DFT results

- Hf on B's site in free-standing monolayer h-BN: dielectric-dependent range-separated hybrid r²SCAN equilibrium charge state at midgap 0.00 e, highest stable charge state 1 e, most negative stable charge state -1 e
- adsorbed Pd atom (Pd_ad) on free-standing monolayer 1T-SnSe2: DFT-HSE06 equilibrium charge state at midgap 0.00 e, highest stable charge state 1 e, most negative stable charge state 0.00 e
- single Ta-for-W substitution in a freestanding 2H-WSe2 monolayer strained in plane to εxx = εyy = −2%: r²SCAN+rVV10 equilibrium charge state at midgap -1 e
- adatom of Al on free-standing puckered monolayer GeS: dielectric-dependent range-separated hybrid r²SCAN equilibrium charge state at midgap 1 e, highest stable charge state 1 e, most negative stable charge state -1 e
- an adatom of In on free-standing monolayer GaSe: dielectric-dependent range-separated hybrid r²SCAN equilibrium charge state at midgap 1 e, highest stable charge state 1 e, most negative stable charge state -1 e
- manganese substituting for molybdenum next to one hydrogen adatom in free-standing monolayer 2H-MoSe2: r²SCAN+rVV10 equilibrium charge state at midgap 0.00 e
- Cl adatom at the Se surface of suspended single-layer Janus 2H-MoSSe: DFT-HSE06 (remark: a charge is only barely stable) equilibrium charge state at midgap -1 e, highest stable charge state 1 e, most negative stable charge state -1 e
- substrate-free 1L 2H-WS2 with one Mn adatom: dielectric-dependent range-separated hybrid r²SCAN equilibrium charge state at midgap 1 e, highest stable charge state 1 e, most negative stable charge state 0.00 e